First-principles data

One N2 molecule in HfAl2O5 (amorphous) was studied in r2SCAN on r2SCAN+rVV10 geometries (remark: not checked against measurements; a learned potential made the glass; for the intact gas, which may also react with the glass; in some cells the gas is partly an ion, which semilocal DFT favours, or one of the path's saddles is unconfirmed, so the barrier may be too low, or a lower path may be missing, or the gas reacts beyond the saddle), where its median permeation barrier over 5 cells (highest point on the lowest-barrier path through the glass, relative to the free gas) equals 4.97 eV.
Within r2SCAN on r2SCAN+rVV10 geometries, the adsorbed product of the step O-H* + O-NbCl4* → (O)2NbCl3* + HCl (earlier: NbCl5 binds at O-H and loses Cl as HCl) on amorphous SiO2 with 4.1 OH per nm² (coverage 0.69 per nm²) (remark: one small patch, and a learned potential made the glass; the surface is metastable, as it has a lower form; the product may have lower forms) is found to have an adsorbate-induced vacuum level shift relative to the adsorbate-free surface of 0.11 eV.
Mo on Ge's site in diamond-cubic Ge (Fd-3m) (in its lowest form at each charge) was studied in DD-r2SCAN (remark: the spin is unsure; one charge would lose its carrier to a band), where its (0/1−) defect level above the top of the valence band equals 0.68 eV, its pressure coefficient of ε(0/-1) − E_V equals -5 meV/GPa and its d[E_C − ε(0/-1)]/dP equals 54 meV/GPa.
Within harmonic transition-state theory on rev-vdW-DF2, the reaction WOF4* → WF4* + O* on Si-terminated tetragonal WSi2(112) precovered with 3.2 N(CH3)2 per nm² (1.24 nm² cell) (remark: this method missed its lab check on clean surfaces' barriers; the barrier may be too high, as the path starts above the reactants' lowest state; the surface itself rearranges; a lower path, on which other bonds change too, may exist; only an estimate, as no saddle converged; may be too fast, as any rise to the separated fragments isn't counted; further bonds break past the saddle) is found to have a log10 of the rate constant of the forward reaction in s⁻¹ at 200 °C of 1.8, a log10 of the rate constant of the forward reaction in s⁻¹ at 300 °C of 3.3 and a log10 of the rate constant of the forward reaction in s⁻¹ at 400 °C of 4.5.
Within PBEsol on r2SCAN geometries, interstitially incorporated Li in amorphous ZrB2 (relaxed from the largest voids, mean over sites) (remark: not checked against measurements; a learned potential made the glass) is found to have a solution energy relative to bulk Li of 0.20 eV.
Within DD-RSH-CAM, Bi replacing Al in ordered AlSb0.125As0.875 (F-43m, #216) (an ordered alloy, on the 16e site with 4 As neighbours at a mean 2.48 Å) is found to have a lower end of the stable charge-state range of 0.00 e.
Ga on Sn's site next to Nb on Sn's site in rutile SnO2 (P42/mnm) (charge +1, spin 1/2, about Cs symmetry, nucleus: Sn with 6 O at 2.02 to 2.21 Å, 2.21 Å from the atom with the most spin, mean of 2 alike) was studied in DD-PBE0 on HSE06 geometries (remark: the isotropic part lacks core polarization), where its isotropic ¹¹⁹Sn hyperfine coupling constant A_iso equals 104 MHz and its axial component b of the tin-119 hyperfine tensor (A∥ = A_iso + 2b) equals 5.34 MHz.
a free-standing (100) film of 6 cation layers cut from polar orthorhombic (Pca21) ZrO2 (polar axis c, 1×2 cell, bare, doped with 1 Zn for Zr and 1 O vacancy per 51 Å² cell, dopants in the middle layers) was studied in r2SCAN+rVV10 (remark: not checked against measurements; the doped film is only metastable; the k-mesh can miss a band edge), where its ionisation potential referenced to the higher of the two faces' vacuum levels equals 7.58 eV, its ionization energy (IE) on the side with the lower vacuum energy equals 7.41 eV, its E_EA on the high-vacuum-level side of the film equals 3.73 eV, its electron affinity (EA) on the lower-vacuum-level side equals 3.55 eV and its calculated band gap (counting any surface states) equals 3.85 eV.